MnP-type NiSi with S substituted on Si sites at the (110) twin boundary, X_Si substitutional at the GB, distance to GB plane 3.3 Å, one X atom per 0.68 nm² / DFT (r2SCAN) (remark: not checked against measurements) / E_seg relative to a substitutional site in bulk NiSi (negative if bound) 0.13 eV